Formula; Symmetry; System; Theory; Remark; Result
gas-phase reaction Ta(OMe)5 + NH3 → Ta(NH2)(OMe)4 + MeOH; -; -; r2SCAN-D4//PBE0-D3(BJ); "not checked against measurements; the saddle lies below the separated products; the barrier from the reactants' complex may be much higher"; one-step activation enthalpy at 298 K relative to the separated reactants 6.1 kJ mol⁻¹
an isolated pair of neutral C and Ge atoms; -; lowest electronic state found; scalar-relativistic r2SCAN; -; highest occupied molecular orbital (HOMO) energy at r = 1.5 Å -6.40 eV
InGaZnO4; P2/m; Ag on Ga's site, Ga and Zn ordered in rows, charge -1, spin 1/2, about Cs symmetry, nucleus: O with 1 Ag at 2.09 Å and 3 In at 2.16 to 2.19 Å, 2.09 Å from the atom with the most spin; r2SCAN on HSE06 geometries; in a test radical the isotropic part was over 25% off the all-electron value; "isotropic ¹⁷O hyperfine constant A_iso -54.0 MHz; ¹⁷O anisotropic hfi parameter (A∥ − a)/2 -20.3 MHz"
α-cristobalite SiO2(101) with 4.9 single silanols per nm²; -; "C atom (in a molecule with no bond to the surface; bonded to 3 H and C; one of 6 alike) of intact adsorbed 2,2,6,6-tetramethyl-3,5-heptanedione (enol), coverage 0.61 per nm²"; PBEsol ΔSCF on r2SCAN+rVV10 geometries; not checked against measurements; core-level C 1s binding-energy shift (relative to C bonded to 3 H and C in gaseous Hthd, 1.54 Å from its heavy neighbour) -0.20 eV
Si2ON2; Cmc21; interstitial Ru; DD-RSH-CAM; "a lower state may be missing; less sure for a partly filled d or f shell; the carriers may be the host's own; a charge may not be stable; the host's gap may be too wide; this method missed its lab check"; "(2−/3−) CTL above the VBM 7.61 eV; (2−/3−) CTL below the CBM 0.50 eV"
B interstitial at the Σ3 (111)[1-10] symmetric tilt grain boundary in CsCl-type RuAl; -; most energetically favourable site, 1 impurity atom per 0.62 nm²; DFT (r2SCAN); -; "r_min(B–Ru) measured from the solute 2.00 Å; r_min(B–Al) measured from the solute 2.21 Å; QTAIM charge of the B solute -0.52 e; Voronoi cell volume of the B solute 10.0 Å^3"
amorphous Ga2O3; -; "Ga atom (bonded to 5 O; 2.54 Å from the defect) at interstitial H (charge -1; as a hydroxyl; nearest metals Ga at 2.0 Å, Ga at 2.5 Å, Ga at 2.5 Å, Ga at 3.1 Å and Ga at 3.7 Å)"; LAK on r2SCAN geometries; "such values missed their lab check; a learned potential made the glass; metals trap two of the electrons, and in HSE06 such forms are almost never as stable as charge +1"; ⁷¹Ga quadrupolar coupling constant C_Q 19.6 MHz
Ge(100)-(2×1):H,SH (one of each per dimer, SH at the same end of every dimer in a row); -; "band of the Ge-S stretch of SH bonded to Ge (mixed with the motion of the slab's own bonds; 4 modes per cell), 1.3 nm² surface cell"; r2SCAN+rVV10; -; "mean length of the bonds involved in the stretch 2.247 Å; Cartesian interatomic force constant along the bond 10.2 eV/Å²"
(Zn, Ti)-codoped w-GaN with Zn on 16.7% and Ti on 16.7% of cation sites; -; (0001) film, equibiaxial strain +2%, one SQS realization, cell contents Ga32Zn8Ti8N48; DFT-PBEsol; not checked against measurements; "cell length a 3.275 Å; c-axis length 5.111 Å"
gas-phase reaction Zr(vinyl)4 → Zr(vinyl)3 + vinyl; -; -; PBE0-D3(BJ); not checked against measurements; "bond-breaking enthalpy at 298 K 297.3 kJ mol⁻¹; ΔrS(298 K, 1 bar) 159 J/(mol K)"
clean W(110) surface; -; "reaction Mo(CO)6 → Mo(CO)5* + CO* at a full inhibitor layer of 2,2,6,6-tetramethyl-3,5-heptanedione (enol) (bound by Hthd → C11H19O2* + ½ H2; 1.3 per nm²), less one molecule per cell,, surface cell area 1.48 nm²"; optB88-vdW//r2SCAN+rVV10; not checked against measurements; reaction energy before product desorption, relative to the separated reactants -4.93 eV
thermally driven ALD of iridium on the (111) face of Ir from successive pulses of Ir(C5H7O2)(CO)2, NH3 and H2; -; doses: 10 Pa for 2 s then 100 Pa for 10 s then 100 Pa for 10 s, with 5 s purges, acac: acetylacetonate; a mean-field microkinetic model on r2SCAN+rVV10//rev-vdW-DF2 (worse than guessing on published processes); "this model missed its lab check; the model has no sink for the precursor's carbon, so any that stays limits growth; self-limited growth"; "net number of Ir atoms deposited per unit area per cycle at 200 °C 0.55 atoms/nm²; net number of Ir atoms deposited per unit area per cycle at 300 °C 3.1 atoms/nm²"
gas-phase dissociative ionization e⁻ + Y(OMe) → Y⁺ + OCH3 + 2 e⁻; -; -; r2SCAN-D4//ωB97X-D3(BJ); "not checked against measurements; a ground state's spin is unsure"; thermodynamic energy threshold E_thr at 0 K 10.91 eV
Ni/Si-terminated NiSi(010) with one Ni atom 5.0 Å below the surface replaced by B; -; b < a < c setting; rev-vdW-DF2; -; "height of B relative to the top atomic plane of the clean surface -4.98 Å; off-site displacement of B 0.71 Å; nearest B–Si separation 2.02 Å; nearest B–Ni separation 2.09 Å; net Bader charge of B -1.39 e; maximum host-atom displacement 0.15 Å"
mono-Cl-terminated Si(100)-(2×1) (one Cl bonded to each dimer atom); -; "etch step Cl2(g) → Cl (near the surface, with no covalent bond to it) + Cl (on a further Si), with none of the surface's bonds parted (the first reaction of Cl2 near the Si-Ge back bond of (*Ge)SiCl3; once the site has reacted with 2 Cl2; Ge in place of two of the site's Si neighbours), 1.18 nm² supercell"; transition-state theory on r2SCAN+rVV10; "this method missed its lab check on barriers; a higher saddle may lie on the way; another bond may react more easily; includes the strain of a crowded layer"; "log10 of the rate per empty site in s⁻¹ for gas-phase reactant at 1 Torr crossing the barrier at 25 °C -15.4; log10 of the rate per empty site in s⁻¹ for gas-phase reactant at 1 Torr crossing the barrier at 250 °C -7.7; log10 of the rate per empty site in s⁻¹ for gas-phase reactant at 1 Torr crossing the barrier at 600 °C -3.5; lg(k/s⁻¹) at 25 °C, reactant already adsorbed -8.9; lg(k/s⁻¹) at 250 °C, reactant already adsorbed -0.2"
conversion of SiF* to F* + Si* on a δ-Ni2Si(100) slab terminated by its Ni layer (bulk axes b < a < c); -; -; rev-vdW-DF2; "not checked against measurements; the surface itself rearranges"; energy change of the surface reaction, each species adsorbed on its own 0.49 eV
perovskite SrTiO3 with 1 Zr for Ti in 4 formula units; -; (110) film at -2% biaxial strain, space group P1, pseudocubic axes a ≤ b; DFT (LDA); "the same calculation in PBEsol on the r2SCAN+rVV10 structure missed its lab check; for one orientation of the dopants"; "ε∞ along a 5.71; relative permittivity at optical frequencies for E ∥ b 5.73; optical dielectric constant along the c axis 5.79"
ion-pair production in the gas phase (e + MoO2 → MoO⁺ + O⁻ + e); -; -; ωB97M-V//ωB97X-D3(BJ); "not checked against measurements; a ground state's spin is unsure"; thermodynamic energy threshold E_thr at 0 K 12.32 eV
gaseous Ta(NH2)3; -; name: triamidotantalum; ωB97M-V//ωB97X-D3(BJ); -; "Ta(5d) character of the hole left by vertical ionisation 62 %; Ta(6s) character of the hole left by vertical ionisation 35 %; root-mean-square radius of the orbital emptied on vertical ionisation 1.7 Å"
aluminum-doped SiGe (F-43m) with a dopant concentration of 2.2×10²⁰ atoms/cm³ (0.926% of the germanium replaced); -; ordered alloy, neutral dopants in a periodic supercell, undoped r2SCAN lattice parameters, without SOC; LAK on r2SCAN geometries; not checked against measurements; number of mobile holes per impurity atom 1
interstitial O in a non-crystalline In-Ga-Zn mixed oxide (In:Ga:Zn = 2:3:1 by moles of metal); -; at a site where it rests at charge 0 as a peroxide ion, with O bonded to In at 2.12 Å, In at 2.19 Å, and O bonded to Ga at 2.00 Å, Ga at 2.03 Å; DFT (r2SCAN); "a learned potential made the glass; not checked against measurements, and a related check on crystals missed; the RPA puts such levels lower in energy; one site in one model"; (0/2−) CTL below the CBM 0.97 eV
gaseous AsH2(OMe); -; name: methoxyarsine; ωB97M-V//ωB97X-D3(BJ); -; cation relaxation energy (E_relaxed − E_neutral geometry) -1.10 eV
F dopant at the O site of amorphous In-Zn-O with cation ratio In:Zn = 1:1; -; O site, original bond lengths 1.97 Å (Zn) and 2.17, 2.17, 2.22 Å (In); HISS; "a learned potential made the glass; not checked against measurements; one site in one model"; "ΔE for filling V_O with ½F2 (q = 0 → +1, EF = E_CBM, negative if favorable) -5.31 eV; ΔE for filling V_O with ½F2 (q = +2 → +1, EF = E_CBM, negative if favorable) -5.07 eV"
a-ZrO2; -; one Ar atom, closest guest–host pair Ar···O at 2.55 Å, in one cell's bottleneck, bounded by a ring of 5 Zr plus 5 O and centred 1.39 Å from the nearest atom of the glass without the guest; r2SCAN+rVV10; "a learned potential made the glass; bonds of the glass change; a lower path may be missing"; "hop distance over the barrier 2.2 Å; greatest start-to-end displacement of an atom of the glass matrix in the activated hop 2.3 Å; diffusion barrier of that individual hop from its less stable site, with coarser settings 1.52 eV; saddle-point energy of that single hop relative to its lower-energy endpoint (lower-precision settings) 1.62 eV"
reaction AlH(acac)* → Al(acac)* + H* on Al/Ni-terminated NiAl(110); -; acac: acetylacetonate; r2SCAN+rVV10//rev-vdW-DF2; this method puts whole depositions too far uphill; energy change of the surface reaction, each species adsorbed on its own -0.10 eV
clean Mo(110) surface; -; "reaction Ru(EtCp)2 → Ru(EtCp)* + EtCp* (Ru(EtCp)2 = bis(ethylcyclopentadienyl)ruthenium) at a full inhibitor layer of 3-hexyne (bound by hexyne → C6H9* + ½ H2; 3.3 per nm²), less one molecule per cell,, 1.54 nm² surface unit cell, gas-phase pressure of 10 Pa"; transition-state theory on r2SCAN+rVV10; "not checked against measurements; from a constrained structure, not a true saddle; the inhibitors move aside, over an unknown barrier; with estimated vibrations"; "log10 of the pre-exponential factor for the reaction from the adsorbed state in s⁻¹ at 250 °C 12.9; lg(k/s⁻¹) for the reaction starting from the adsorbed state, 250 °C -0.3"
Mo3NiB3; Cmcm; structure optimized with r2SCAN, axes chosen so that c > b > a; r2SCAN + SOC + Boltzmann transport with a constant mean free path; the same calculation in r2SCAN missed its lab check; "single-band carrier concentration at 295 K from the absolute value of the mean RH 2.81 ×10²² cm⁻³; Hall mobility per nm of mean free path at 295 K 1.50 cm²/Vs"
isolated neutral S–Zr atom pair; -; sign convention: + for a positive Zr end, state: lowest found; scalar-relativistic r2SCAN; -; "dipole moment μ at an interatomic distance of 0.5 Å 3.22 D; dipole moment μ at an interatomic distance of 0.6 Å 3.78 D; dipole moment μ at an interatomic distance of 0.7 Å 3.09 D; dipole moment μ at an interatomic distance of 0.8 Å 2.14 D; dipole moment μ at an interatomic distance of 0.9 Å 1.61 D; dipole moment μ at an interatomic distance of 1 Å 1.00 D"
Ni on Se's site in free-standing monolayer 2H-MoSe2; -; -; hybrid DFT (HSE06); "the defect holds the carrier little better than the perfect sheet does; such values missed their lab check"; "(−/2−) CTL above the VBM 2.47 eV; (−/2−) CTL below the CBM -0.49 eV; absolute (-1/-2) transition level (vacuum level = 0) -3.25 eV"
polar o-phase (Pca21) Hf0.5Zr0.5O2 containing uncompensated O vacancies at a site concentration of 3.12%; -; biaxially strained (0%) (001) film, one Hf16Zr16O62 special quasi-random supercell, monodomain state, direction 1 the long axis and direction 3 the polar axis, with P measured from fluorite; DFT (r2SCAN); not checked against measurements; "stiffness coefficient C11 370 GPa; stiffness coefficient C22 386 GPa; stiffness coefficient C33 360 GPa; stiffness coefficient C23 123 GPa; stiffness coefficient C13 108 GPa; stiffness coefficient C12 146 GPa"
the second transition state in the aqueous cleavage of the Ge-Ge bond of GeH2(GeH3)-GeH3 (a cluster model of germanium) by NH2O⁻; -; "3 further explicit waters, etchant at 1 mol/L, direct path with no adduct; at this point: H transfer"; B3LYP-D4/C-PCM; -; "length of the Ge–Ge bond to the leaving group 6.236 Å; magnitude of the unstable-mode frequency 1238 cm⁻¹"
hydroxylated monoclinic HfO2(-111), with 2.3 terminal OH and 2.3 bridging OH per nm²; -; "surface O atom (bonded to O and 3 Hf; 1.4 Å below the adsorbate-free surface's top heavy atom) beside reacted F2 (split into 2 × F (on Hf)), coverage 0.76 per nm²"; r2SCAN+rVV10; other products may be lower; "r(O-O) 1.47 Å; smallest bonded O–Hf distance 2.24 Å; O-Hf bond length (max) 2.31 Å"